First-principles data

We ran r2SCAN+rVV10 on RbLiSnO2 (C2/m, #12) and found that its calculated energy band gap is 2.34 eV.
When the selenium interstitial (Se_i) in NiZnSb (F-43m, #216) is calculated with r2SCAN (remark: with one Ni atom pushed out of its site), the ΔV_rel(Se_i) is 35.3 Å^3.
We ran r2SCAN on LiTiCoSi (F-43m, #216) and found that its E_form is -0.59 eV atom⁻¹.
We ran a fit to the RPA's screening (on r2SCAN's bands) on CdZnGe2As4 (I-4, #82) and found that its reciprocal screening length is 1.19 Å⁻¹.
We ran r2SCAN+rVV10 on Sc3Cu4Si4 (Immm) (remark: metallic, and in good metals electrons carry most of the heat) and found that its r²SCAN Wiedemann-Franz electronic thermal conductivity κel at 300 K is 44.00 W m-1 K-1, its Debye sound velocity is 4.67 km s⁻¹, its fastest elastic wave speed in any crystal direction is 7.32 km s⁻¹, its minimum sound velocity over all directions is 3.98 km s⁻¹, its characteristic acoustic impedance of the polycrystalline material is 36.0 MRayl and its amorphous limit of the lattice thermal conductivity at 300 K from the Cahill model is 1.17 W m-1 K-1.
We ran r2SCAN on Y4ScN5 (I4/m, #87) and found that its shear modulus G is 132 GPa and its tensile modulus is 317 GPa.
When monoclinic LaNbO4 is calculated with r2SCAN, the ρ is 5.85 g cm⁻³, the energy relative to the most stable decomposition products is -84 meV atom⁻¹ and the atomization energy per atom is 7.05 eV atom⁻¹. Experiment gives it a density of 5.906 g/cm³ (monoclinic, powder, X-ray density, XRD unit cell).
We ran HSE06 on BaPbTi2O6 (P4mm, #99) and found that its cell volume per atom is 12.9 Å3/atom.
We ran G0W0@r2SCAN (with r2SCAN's spin-orbit coupling added) on HgO (P3_221, #154) and found that its smallest direct bandgap in single-shot GW (G₀W₀) with spin–orbit effects is 2.66 eV and its calculated energy difference between the lowest direct and fundamental quasiparticle gaps (G₀W₀ including spin–orbit coupling) is 0.14 eV.
We ran r2SCAN on Sc4Ti3O12 (P-1, #2) and found that its shear modulus G is 96 GPa and its tensile modulus is 250 GPa.
When Al2SnO5 (Cmcm, #63) is calculated with evGW0 from r2SCAN, the lowest direct quasiparticle bandgap at the evGW₀ level is 6.67 eV.
When chalcopyrite ZnSnAs2 is calculated with r2SCAN+rVV10, the area-averaged γ of the equilibrium crystal shape (ECS) is 0.834 J m-2, the largest {hkl} Wulff area fraction is 42 %, the flatness of the minimum-surface-energy crystal shape is 1, the degree of elongation of the equilibrium particle shape is 1.06, the Wadell sphericity of the Wulff polyhedron is 0.96 and the 5 nm particle formation energy is -0.086 eV atom⁻¹.